unmodified silver (111), ordered monolayer of the carboxylic acid C13H23F3O2 (R-COOH → RCOO* + ½ H2, R = 12,12,12-trifluorododecyl), areal density 3.97 nm⁻², 2-molecule supercell
functional: r2SCAN+rVV10 on rev-vdW-DF2 geometries
remark: this kind of calculation missed its lab check; such changes were mostly too negative
change in work function after coating (Δφ): 1.10 eV